DFT results

ScLa3Ge3 (11-20) surface (space group #187), 7.0 Å film by vdW-DF2 (remark: doubtful: it includes the strain energy of another functional's geometry) => surface energy γ 1.00 J/m^2
epsilon-GaTe by PBE+D3(BJ) => unit cell dimension a 4.089 Å, c lattice constant 16.52 Å, mass per unit volume 5.480 g cm⁻³, mean NN distance 2.562 Å, average spacing between adjacent layers 8.258 Å [experimental value: GaTe (monoclinic, C2/m): density 5.44 g/cm³]
C54 TiSi2 (010) surface (space group #70), 10.2 Å film by AM05 => density of states N(E) averaged over approximately EF ± 0.2 eV 0.529 states/eV per atom
TaLuO4 (001) surface (space group #13), 10.5 Å film by DFT (PBEsol) => conduction band minimum below the vacuum level 3.14 eV
brookite TiO2 (010) surface (space group #61), 4.6 Å film by r2SCAN meta-GGA => conduction band minimum below the vacuum level 4.65 eV [experimental value: TiO2 (rutile, P42/mnm): electron affinity 4 eV (single crystal, vacuum-reduced n-type, derived using Au work function 4.9 eV, Au Schottky barrier height)]
GaAlW2B2 (space group #5), Zn on the Al site, 1 in 5 by DFT (PBEsol) => density of states N(E) averaged over approximately EF ± 0.4 eV 0.202 states/eV per atom
NaSr2O6Cl (space group Fm-3m), neutral Na vacancy, 40-atom cell by DFT (PBEsol) => theoretical E_gap (HOMO-LUMO) 0.000 eV
ZrTa2HfSi4 (space group #25), neutral Hf vacancy defect, 32-atom cell, from the pure elements by WC (remark: doubtful: it includes the strain energy of another functional's geometry) => defect formation energy 2.79 eV